compound & space group & theory & calculated energy gap [eV] \\
\hline
CSi$_5$ & R32 & PBEsol0 & 1.4 \\
Zr$_4$O$_2$SbS & P$\bar{6}$m2 & vdW-DF & 0.0 \\